Simulation summary

We ran r2SCAN meta-GGA on Np2H4S [R-3m, no. 166] and found that its ⟨V_Bader⟩(Np) is 19.3 Å3, its ⟨V_Bader⟩(H) is 7.1 Å3 and its ⟨V_Bader⟩(S) is 23.2 Å3.

We ran r2SCAN+U on AgCoScF6 [P-31c] and found that its ⟨V_Bader⟩(Ag) is 20.4 Å3, its ⟨V_Bader⟩(Co) is 9.4 Å3, its ⟨V_Bader⟩(Sc) is 8.2 Å3 and its ⟨V_Bader⟩(F) is 15.2 Å3.

We ran r2SCAN meta-GGA on TiTa4Nb5 [P4/mmm, no. 123] and found that its ⟨V_Bader⟩(Ti) is 12.8 Å3, its ⟨V_Bader⟩(Ta) is 18.9 Å3 and its ⟨V_Bader⟩(Nb) is 18.2 Å3.

We ran r2SCAN meta-GGA on Sc3Rh4 [R-3, no. 148] and found that its ⟨V_Bader⟩(Sc) is 9.9 Å3 and its ⟨V_Bader⟩(Rh) is 20.6 Å3.

When ZrIrAl [Pnma, no. 62] is calculated with r2SCAN meta-GGA, the ⟨V_Bader⟩(Zr) is 13.7 Å3, the ⟨V_Bader⟩(Ir) is 31.3 Å3 and the ⟨V_Bader⟩(Al) is 7.0 Å3.

When LaCeNi2Ge4 [Amm2, no. 38] is calculated with r2SCAN meta-GGA, the ⟨V_Bader⟩(La) is 21.4 Å3, the ⟨V_Bader⟩(Ce) is 20.9 Å3, the ⟨V_Bader⟩(Ni) is 14.3 Å3 and the ⟨V_Bader⟩(Ge) is 20.2 Å3.

We ran r2SCAN+U on K2SrCu(NO2)6 [Fmmm] and found that its ⟨V_Bader⟩(K) is 20.9 Å3, its ⟨V_Bader⟩(Sr) is 15.8 Å3, its ⟨V_Bader⟩(Cu) is 9.8 Å3, its ⟨V_Bader⟩(N) is 8.2 Å3 and its ⟨V_Bader⟩(O) is 14.9 Å3.

When NaAg2F4 [I41/amd] is calculated with r2SCAN meta-GGA, the ⟨V_Bader⟩(Na) is 8.8 Å3, the ⟨V_Bader⟩(Ag) is 16.6 Å3 and the ⟨V_Bader⟩(F) is 14.9 Å3.

We ran r2SCAN meta-GGA on Pt3Ga5Si [C2/c, no. 15] and found that its ⟨V_Bader⟩(Pt) is 23.7 Å3, its ⟨V_Bader⟩(Ga) is 13.9 Å3 and its ⟨V_Bader⟩(Si) is 13.2 Å3.

When CrNi12Si3 [P4/mmm, no. 123] is calculated with r2SCAN meta-GGA, the ⟨V_Bader⟩(Cr) is 9.5 Å3, the ⟨V_Bader⟩(Ni) is 10.5 Å3 and the ⟨V_Bader⟩(Si) is 10.8 Å3.

When Ni3Nb(PO4)4 [Pm] is calculated with r2SCAN+U, the ⟨V_Bader⟩(Ni) is 8.9 Å3, the ⟨V_Bader⟩(Nb) is 9.3 Å3, the ⟨V_Bader⟩(P) is 2.8 Å3 and the ⟨V_Bader⟩(O) is 14.2 Å3.

We ran r2SCAN+U on MnHf(AsO4)2 [I-4m2] and found that its ⟨V_Bader⟩(Mn) is 9.2 Å3, its ⟨V_Bader⟩(Hf) is 9.7 Å3, its ⟨V_Bader⟩(As) is 7.6 Å3 and its ⟨V_Bader⟩(O) is 13.3 Å3.

When CaYAgTe2Se [Cmcm, no. 63] is calculated with r2SCAN+rVV10, the ⟨V_Bader⟩(Ag) is 21.1 Å3, the ⟨V_Bader⟩(Ca) is 15.2 Å3, the ⟨V_Bader⟩(Y) is 15.8 Å3, the ⟨V_Bader⟩(Te) is 40.3 Å3 and the ⟨V_Bader⟩(Se) is 30.7 Å3.

When SrMg2Au3 [Cmcm] is calculated with r2SCAN meta-GGA, the ⟨V_Bader⟩(Sr) is 20.7 Å3, the ⟨V_Bader⟩(Mg) is 6.4 Å3 and the ⟨V_Bader⟩(Au) is 34.4 Å3.

When Sr2RuCu3Ge4 [P-4m2] is calculated with r2SCAN meta-GGA, the ⟨V_Bader⟩(Sr) is 17.7 Å3, the ⟨V_Bader⟩(Ru) is 20.7 Å3, the ⟨V_Bader⟩(Cu) is 15.8 Å3 and the ⟨V_Bader⟩(Ge) is 20.4 Å3.

When Hf2TiNi3PdAs4 [Pm, no. 6] is calculated with r2SCAN meta-GGA, the ⟨V_Bader⟩(Hf) is 13.4 Å3, the ⟨V_Bader⟩(Ti) is 10.2 Å3, the ⟨V_Bader⟩(Ni) is 13.0 Å3, the ⟨V_Bader⟩(Pd) is 17.6 Å3 and the ⟨V_Bader⟩(As) is 20.2 Å3.

We ran r2SCAN+rVV10 on C20H24Cl4N6Zn2 [P-1, no. 2] and found that its ⟨V_Bader⟩(N) is 16.2 Å3, its ⟨V_Bader⟩(H) is 6.3 Å3, its ⟨V_Bader⟩(Zn) is 12.2 Å3, its ⟨V_Bader⟩(C) is 9.7 Å3 and its ⟨V_Bader⟩(Cl) is 34.3 Å3.

We ran r2SCAN meta-GGA on Y3Ni6Sn5 [Immm] and found that its ⟨V_Bader⟩(Y) is 15.7 Å3, its ⟨V_Bader⟩(Ni) is 15.1 Å3 and its ⟨V_Bader⟩(Sn) is 23.4 Å3.

We ran r2SCAN meta-GGA on ScZrNiRu [Pmmm, no. 47] and found that its ⟨V_Bader⟩(Sc) is 10.3 Å3, its ⟨V_Bader⟩(Zr) is 13.8 Å3, its ⟨V_Bader⟩(Ni) is 18.6 Å3 and its ⟨V_Bader⟩(Ru) is 23.0 Å3.

We ran r2SCAN+rVV10 on Sr6PdPt [Amm2, no. 38] and found that its ⟨V_Bader⟩(Sr) is 33.5 Å3, its ⟨V_Bader⟩(Pd) is 51.5 Å3 and its ⟨V_Bader⟩(Pt) is 51.7 Å3.

When Mn22AlC6 [Fm-3m, no. 225] is calculated with r2SCAN meta-GGA, the ⟨V_Bader⟩(Mn) is 11.0 Å3, the ⟨V_Bader⟩(Al) is 7.6 Å3 and the ⟨V_Bader⟩(C) is 9.7 Å3.

When Zn2NiPaO6 [C2/c, no. 15] is calculated with r2SCAN+U, the ⟨V_Bader⟩(Zn) is 10.5 Å3, the ⟨V_Bader⟩(Ni) is 8.0 Å3, the ⟨V_Bader⟩(Pa) is 15.7 Å3 and the ⟨V_Bader⟩(O) is 12.9 Å3.

When C10H12O8 [P-1, no. 2] is calculated with r2SCAN+rVV10, the ⟨V_Bader⟩(C) is 7.4 Å3, the ⟨V_Bader⟩(H) is 6.3 Å3 and the ⟨V_Bader⟩(O) is 15.6 Å3.

When YAu2Sn2 [P2_1/m, no. 11] is calculated with r2SCAN meta-GGA, the ⟨V_Bader⟩(Y) is 16.5 Å3, the ⟨V_Bader⟩(Au) is 26.5 Å3 and the ⟨V_Bader⟩(Sn) is 25.9 Å3.